r2SCAN predicts that CaLa27Zr4 (Pm-3m, #221) has a density of states within about 0.4 eV of the Fermi energy of 1.463 states/eV per atom.
HISS gives a (100) film of K2NaScF6 (about 12 Å thick) a calculated energy gap of 7.89 eV.
PBEsol gives RuCo2Ni (R3m) a volume per atom of 11.3 Å3/atom.
PBEsol predicts that a neutral missing O atom (VO) (site 2 of 3) in nickel diselenite (C2/c, #15) (32-atom host supercell) (remark: doubtful: the cell isn't fully relaxed) has a net spin magnetisation per cell of 0.000 μB and a highest spin moment of any atom of 1.542 μB.
r2SCAN predicts that a neutral H interstitial defect (H(i)) in cubic spinel copper chromite (pure-element reservoirs, 28-atom supercell) has a formation energy E_f of -0.10 eV.
PBEsol gives InTaO3 (C2/m, #12) a heat of formation of -2.23 eV atom⁻¹.
r2SCAN-L gives ordered Hf0.5Zr0.5STe (Cm, #8) (remark: doubtful: the gap is so narrow that the bands may be crossed or inverted) a calculated energy gap of 0.06 eV.
PBEsol gives CoPTe (P2_13, #198) (remark: doubtful) a mean high-frequency relative permittivity of 30.28 and a polarization-averaged long-wavelength refractive index of 5.503.
PBEsol predicts that Bi at the Mo position (BiMo) (site 2 of 6) in Nb2Mo6CN7 (P3m1, #156) (4.17% Bi doping) (remark: doubtful: the cells may differ in a second way, such as a distortion that only some of them made, so their differences needn't come from the stated change) has a density of states within about 0.4 eV of the Fermi energy of 0.328 states/eV per atom.
PBEsol gives CeY2Cd9 (Immm, #71) an average distance from Y to its 8 nearest neighbors of 3.046 Å.
LDA (VWN) gives B2 nickel monoaluminide a density of states within about 0.4 eV of the Fermi energy of 0.439 states/eV per atom.
HSE06 predicts that Si at the As position (SiAs) in ScZr2As (Cmcm, #63) (1/6 substitution) (remark: doubtful: it includes the strain energy of another functional's geometry) has an energy of substitution of 1.09 eV.
PBEsol predicts that the (100) surface of MgZn2WN4 (I-42m) (7.0 Å film) has a conduction band minimum below the vacuum level of 5.68 eV.
PBEsol gives the (010) surface of BaSrCrO4 (P21/m) (11.5 Å film) a net spin moment of 0.29 Bohr magnetons per atom.
HSE06 gives SrTlO2Br (P2_1/m, #11) a volume per atom of 25.0 Å3/atom.
OFR2 predicts that Ge at the Si position (GeSi) (next to 2 Hf, 2 Mo and 2 Pt) in HfMoPt4Si6 (Pm, #6) (1/12 substitution) (remark: doubtful: it includes the strain energy of another functional's geometry) has an energy of substitution of 0.39 eV.
MACE-MPA-0 (machine-learned potential) gives the (110) surface of TiNiAl2 (P4/mmm) (6.0 Å film) a surface energy per unit area of 1.64 J m⁻².
r2SCAN predicts that Se at the N position (SeN) in Yb2CN2O2 (P-3m1, #164) (1/8 substitution) has a cell parameter a of 3.693 Å, a lattice parameter c of 8.392 Å, an avg. dopant–NN distance of 1.715 Å and a change in cell volume per atom of 5.687 %.
HSE06 predicts that SnSb3 (R-3m, #166) has a density of states within about 0.2 eV of the Fermi energy of 0.255 states/eV per atom.
HSEsol predicts that a neutral O interstitial defect (O(i)) in CaAg2Cu9 (C2/m, #12) (36-atom host supercell) has a density of states within about 0.4 eV of the Fermi energy of 0.237 states/eV per atom.
PBEsol predicts that WMoIrAg (Pmma, #51) has a calculated energy gap of 0.00 eV.
HSE06 gives the LuTlS2 (11-20) surface (R-3m, #166) (3.9 Å thick film) an average nearest-neighbor distance ⟨dNN⟩ of 2.682 Å, a z_max − z_min of the slab's atomic positions of 2.077 Å and a minimum interatomic distance of 2.548 Å.
LDA predicts that Sb at the Se position (SbSe) (site 1 of 3) in ordered CdSe0.75Te0.25 (Pc, #7) (1/12 substitution) (remark: doubtful) has a net spin magnetisation per cell of 0.006 μB and a highest spin moment of any atom of 0.001 μB.
r2SCAN predicts that the (100) surface of Al2BP3 (Imm2) (9.0 Å film) has an ionisation energy of 5.74 eV.